First-principles data

La₂ThV₂N₆ [I4/mmm] by PBEsol → bulk elastic modulus 196 GPa
Ti₉Ni₇Ge₈ [Pm] by r2SCAN (remark: the magnetic order is undecided) → largest site-resolved magnetic moment 0.19 μB, J_s 0.00 T, Fermi-level spin polarization magnitude 0.00 %, min(E_non-FM) − E_FM -2 meV per magnetic atom